Computed values

With SevenNet-l3i5+D3(BJ) (machine-learned potential), we obtain for rhombohedral IrLa6O12 (R-3) ((0001)-plane biaxial strain: +2%) a strain energy of 7.577 meV per atom and an avg. in-plane stress (+ = tension) of 3.696 GPa.
Calculations on trigonal VW2S4Se2 (P3m1) (ferromagnetic (10-10) planes stacked antiferromagnetically) with rev-vdW-DF2 yield a cell volume per atom of 19.1 Å^3/atom.
Calculations on monoclinic RuKO3 (P2_1/c) with DFT (LDA) (remark: doubtful: it includes the strain energy of another functional's geometry) yield a heat of formation of -1.43 eV per atom.
Calculations on monoclinic AgWBa2O6 (C2/m) with BEEF-vdW yield a computed band gap of 0.00 eV.